Computed values

PET-OMat-S (machine-learned potential) run on Al3Nb3As8 (P-6, No. 174) finished: B0 = 19 GPa
PET-OMat-S (machine-learned potential) run on ZrSiC2 (P3m1, No. 156) finished: B0 = 155 GPa
SevenNet-l3i5 (machine-learned potential) run on FeCoPdMn (Pmmm, No. 47) (remark: doubtful: it relaxed to a cell whose proportions differ from the given one's by over 8%) finished: B0 = 164 GPa
GGA-PBEsol run on PbSi7 (Pm, No. 6) finished: B0 = 79 GPa
GGA-PBEsol run on double perovskite dicesium sodium yttrium hexachloride finished: B0 = 21 GPa
GGA-PBE run on ScYN2 (P4/mmm, No. 123) finished: B0 = 174 GPa
vdW-DF-cx run on face-centered cubic cobalt metal finished: B0 = 232 GPa; vs experiment: bulk modulus 187 GPa (fcc)
GGA-PBEsol run on ZrPdSn (F-43m, No. 216) finished: B0 = 132 GPa
SevenNet-0 (machine-learned potential) run on Zr3Au4 (R-3, No. 148) finished: B0 = 139 GPa
GGA-PBE run on GeZrN2 (R-3m) finished: B0 = 153 GPa
SevenNet-l3i5 (machine-learned potential) run on In5AlSb2As4 (Pmm2, No. 25) finished: B0 = 47 GPa
MACE-MPA-0 (machine-learned potential) run on IrCo2 (P-3m1, No. 164) (remark: not the ground state) finished: B0 = 258 GPa